Calculated properties

[r2SCAN+rVV10] clean GaN(11-20), reaction PH3(g) → PH2* + H* (dissociative adsorption; PH2 goes to the Ga atom and H to the N atom) at two bonded surface atoms (bare Ga and bare N), 1.14 nm² cell: saddle-point distance R(P···Ga) of the bond formed in the reaction = 2.38 angstrom, saddle-point distance R(H···N) of the bond formed in the reaction = 1.50 angstrom, TS bond length of the scissile P-H bond = 1.64 angstrom, lower bound on the imaginary frequency of the transition state = 1265 cm⁻¹